Mn at the Σ3 (111)[1-10] STGB in bcc Mo, substituted for Mo, areal solute concentration 2.91 atoms/nm² by r²SCAN + Landauer transport (remark: this method missed its lab check on pure metals' clean boundaries; what a magnetic solute adds depends strongly on the functional; the functionals differ on the solute's moment; may not be converged) -> spin-up RA product 1.65 fΩ m², spin-down RA product 1.66 fΩ m²
monoclinic (P21/c) Hf0.5Zr0.5O2 with Ce on 6.25% of the cation sites, clamped to the polar phase's (001) plane at +1% biaxial strain, in its own lowest orientation, one quasi-random Hf15Zr15Ce2O64 cell by r²SCAN+rVV10 -> unit-cell angle β 98.8 °, unit-cell volume per cation site 35.27 Å3, mean biaxial stress (tension positive) 3.3 GPa
2H-MoS2 (P63/mmc) with Nb on 12.5% of the Mo sites (2.3×10²¹ cm⁻³), bulk layered crystal, periodic array of neutral dopants, at the undoped r2SCAN+rVV10 lattice, no spin-orbit coupling by r²SCAN on r²SCAN+rVV10 geometries (remark: not checked against measurements) -> rms hole–defect scattering matrix element of the dopant multiplied by supercell volume Ω, for q = 1.14 Å⁻¹ at 0.90 eV from the valence band maximum 67 eV Å³
β-Si3N4(0001) surface with OH and NH densities of 6.0 and 6.0 nm⁻², respectively, reaction Ru(PhEt)(Et-chd) → RuC8H12(H)* + C8H10* (addition of the surface's N-H to its Et-chd ligand and its Ru, with what it took from the surface in brackets, in which further bonds part too; Ru(PhEt)(Et-chd) = (1-ethyl-1,4-cyclohexadiene)(ethylbenzene)ruthenium), supercell area of 1.50 nm² by r²SCAN+rVV10 (remark: this method missed its lab check on barriers; a higher saddle may lie on the way; a lower path may exist; a spin crossing wasn't calculated; the slab has a lower form) -> surface reaction barrier starting from the adsorbed state 2.50 eV, transition-state energy relative to the separated reactants 1.59 eV
N on O's site in amorphous In-Ga-Zn oxide (In:Ga:Zn = 1:1:4), charge -1, as a nitride ion, with N bonded to Ga at 1.83 Å, Zn at 1.85 Å, Zn at 1.90 Å by r²SCAN (remark: a learned potential made the glass; in a larger cell the conduction band may take its electrons) -> ω_max of the defect (harmonic, host fixed) 739 1/cm, q_Bader of that N -1.53 e
the aqueous cleavage of the Y-O bond of YF2(H2O)-OY(OH)2(H2O) (a cluster model of Y2O3) by HF with H3O⁺, 3 further explicit waters, etchant at 1 mol/L, its parts already together, a path on which the metal first binds the new group by ωB97M-V/C-PCM//B3LYP-D4 (remark: this method missed its lab check; the change with temperature is unreliable; the metal has fewer neighbors than in many solids, so may react far more easily than its film; the metal may hold too few waters; ωB97M-V's barriers on metals are below measured ones; forms with a further bridge, which can be much lower, were left out) -> common logarithm of the transition-state theory (TST) rate per bond per second with 1 molar pre-associated etchant at 80 °C 4.4
α-Al2O3 [R-3c], substitutional Pd impurity at the Al site (Pd_Al) by HSE -> r_min(Pd–O), charge state q = -2 2.06 angstrom, palladium displacement from the lattice site in the -2 charge state 0.28 angstrom, r_min(Pd–O), charge state q = -3 2.07 angstrom, palladium displacement from the lattice site in the -3 charge state 0.93 angstrom
InGaZnO4 (amorphous, low density, 5.24 g/cm³), Zn atom (bonded to 4 O; 3.66 Å from the defect) at interstitial H (charge -1; as a hydroxyl; nearest metals Zn at 2.4 Å, In at 2.6 Å, In at 3.0 Å, Ga at 3.2 Å and Ga at 3.2 Å) by HSE06 on r²SCAN geometries (remark: such values missed their lab check; a learned potential made the glass; metals trap two of the electrons, and in HSE06 such forms are almost never as stable as charge +1; includes a lasting rearrangement of the glass) -> ⁶⁷Zn C_Q 12.5 MHz
Pt_Rh in RhSi(011) (structure type MnP, Si termination, depth 0.8 Å), shortest axis b, longest axis c by rev-vdW-DF2 -> vertical position of Pt above the clean surface's outermost atoms -0.63 angstrom, displacement Δr of Pt from its nominal lattice site 0.16 angstrom, closest platinum–silicon contact distance 2.42 angstrom, closest platinum–rhodium contact distance 2.80 angstrom, partial charge on Pt from Bader analysis -1.07 e, maximum relaxation distance of any host atom 0.11 angstrom
amorphous SiO2 film on amorphous InGaZnO4, O atom (bonded to 1 H at 1.00 Å, 1 Si at 1.68 Å and 1 Ga at 2.15 Å; bonded to the added H; 0.6 Å into the amorphous InGaZnO4 from the interface) at interstitial H (charge +1; at the interface) in a stack by HSE06 ΔSCF (remark: atoms' shifts narrowly missed their lab check; one small model of the interface; includes a wider rearrangement of the stack) -> O 1s binding energy shift relative to the average inside the defect-free amorphous InGaZnO4 2.00 eV
tetragonal Al4 Ca1 [I4/mmm], aluminum atoms randomly occupying calcium lattice sites, Ca-site fraction 30%, overall site fraction 6.0/100 by GGA-PBEsol (remark: the lattice partly rebuilt itself on relaxing; a cell changed shape, which a film might not allow) -> root-mean-square displacement of atoms from their ideal lattice positions 0.54 angstrom, largest principal strain against the perfect crystal at equal volume (in any cell, uncertain by up to 2 points) 6.4 %
the gas-phase dissociative ionization e⁻ + Ni(EtCp)(OH) → Ni(OH)⁺ + EtCp + 2 e⁻ by B2GP-PLYP-D3(BJ)//ωB97X-D3(BJ) (remark: not checked against measurements) -> thermochemical threshold at 0 K 11.86 eV
a-HfO2 with an OH site density of 6.7 sites/nm², reaction O-H* + Hf(OtBu)4 → O-Hf(OtBu)3* + tBuOH (Hf(OtBu)4 = tetrakis(tert-butoxo)hafnium) at a full inhibitor layer of trimethoxy(propyl)silane (bound by Si(nPr)(OMe)3 + H* → SiC5H13O2* + CH4O; 2.5 per nm²), less one molecule per cell,, 1.19 nm² supercell, gas pressure 10 Pa by transition-state theory on ωB97M-V//r²SCAN+rVV10 (remark: not checked against measurements; crowded by its periodic images; from a constrained structure, not a true saddle; one patch of a glass that a learned potential made; the top may be a constrained point on the way into the layer; with estimated vibrations) -> log10 of the site-normalized net reaction rate in s⁻¹ at 150 °C, with competing channels neglected -5.0, log10 of the site-normalized net reaction rate in s⁻¹ at 250 °C, with competing channels neglected -5.7, log10 of the site-normalized net reaction rate in s⁻¹ at 350 °C, with competing channels neglected -6.1
gas-phase reaction BH2(OSiMe3) → BH2 + OSiMe3 by ωB97M(2)//PBE0-D3(BJ) (remark: not checked against measurements) -> enthalpy of bond dissociation at 298 K 640.7 kJ mol⁻¹
gaseous Ru(acac)(CO)⁺, singlet, cation of: (acetylacetonato)(carbonyl)ruthenium by ωB97X-D3(BJ) -> stockholder (Hirshfeld) charge on Ru 0.71 e, Hirshfeld partial charge on the acetylacetonate (acac) group 0.19 e, CO ligand charge (Hirshfeld) 0.10 e
Pt(111), with a quarter layer of O in fcc hollows (2×2), etch step *Pt + *OH + HF(g) → *Pt-F + H2O(g) (HF turning OH into H2O; once the site has reacted with 1 HF), cell area 1.07 nm² by r²SCAN+rVV10 (remark: its electronic state is in doubt) -> zero-point correction to the activation barrier from the adsorbed state -0.02 eV, ZPE correction to E_TS (referenced to separated reactants) 0.04 eV, ZPE correction to the adsorption energy before reaction 0.06 eV, ΔE_ZPE for the reaction, from isolated reactants to isolated products -0.01 eV
CH2C(C)CHC(a) → CH2CCHC(a) + C(a) on Ru(0001) precovered with 9.8 × 10¹⁴ O atoms/cm², A = 1.02 nm² by optB88-vdW//rev-vdW-DF2 (remark: not checked against measurements; the layer rearranges into a higher form than its reference, and a lower one may exist) -> reaction energy for separately adsorbed reactants and products 1.10 eV
PSG with a cation fraction P/(P + Si) of 1/9 (model Si32P4O74), reaction P-O + NH3 → P-NH2 + H-O of one molecule with one P-O bond, product of attack on P bonded to 4 O at one representative 1.55 Å bond, leaving O bonded to 1 P and 1 Si, 147° bond angle at that O by r²SCAN+rVV10 (remark: the glass is a bond-switching model) -> internuclear distance r between the attacked phosphorus and the leaving oxygen 2.84 angstrom, interatomic distance from the attacked P center to the N of the reacting molecule 1.61 angstrom, distance between the N of the molecule and the transferred H 3.08 angstrom, distance between the leaving O and the transferred H 0.97 angstrom
O + Te system (two neutral atoms in free space), pair energy minus the sum of the isolated-atom energies, lowest state found by scalar-relativistic PBE0 (remark: not checked against measurements) -> interaction potential at an internuclear distance of 0.2 Å 7698.3 eV, interaction potential at an internuclear distance of 0.25 Å 4746.0 eV, interaction potential at an internuclear distance of 0.3 Å 3121.8 eV, interaction potential at an internuclear distance of 0.35 Å 2173.8 eV, interaction potential at an internuclear distance of 0.4 Å 1570.0 eV, interaction potential at an internuclear distance of 0.45 Å 1148.0 eV
clean (110) surface of tungsten, bis(ethylcyclopentadienyl)ruthenium adsorbed on a full inhibitor layer of butanethiol (bound by BuSH → C4H9* + S* + ½ H2; 2.7 per nm²), supercell area of 1.48 nm² by rev-vdW-DF2//r²SCAN+rVV10 (remark: not checked against measurements) -> E_ads of the molecule (negative = bound) -0.82 eV
Si(100)-(2×1) with every dimer capped by one OH and one H, the OH groups aligned on one side of the row, O atom (in Cl2MoO2; bonded to Mo, and to Si of the surface) of reacted MoO2Cl2 (inserted into a surface Si-Si bond), at a coverage of 0.85/nm² by r²SCAN ΔSCF on r²SCAN+rVV10 geometries (remark: not checked against measurements; other products may be lower; less sure, as electrons probably drifted into a level that the hole pulls down) -> O 1s BE shift (reference: O attached to Mo in MoO2Cl2 vapor) -2.79 eV, screening term in ΔE_B(O 1s) relative to Mo-bound O in MoO2Cl2(g) -2.23 eV
SiFCH3* dissociation into CH3* and SiF* on the Ni/Si-terminated NiSi(111) surface by optB88-vdW//rev-vdW-DF2 (remark: the same calculation in rev-vdW-DF2 missed its lab check) -> E_TS − E_IS, with the adsorbed reactant as initial state 1.10 eV
H adatom on free-standing monolayer phosphorene by dielectric-dependent range-separated hybrid r²SCAN (remark: such values missed their lab check) -> (0/+1) level relative to the valence band maximum 0.93 eV, (0/+1) level's depth below the conduction band minimum 1.22 eV, vacuum-referenced (+1/0) charge transition level -4.83 eV, (−1/0) level relative to the valence band maximum 1.69 eV, (−1/0) level's depth below the conduction band minimum 0.47 eV, vacuum-referenced (0/-1) charge transition level -4.07 eV
gas-phase reaction GeCl4(NH2Me) → GeCl4 + MeNH2 by ωB97M(2)//PBE0-D3(BJ) (remark: not checked against measurements) -> enthalpy of bond dissociation at 298 K 30.1 kJ mol⁻¹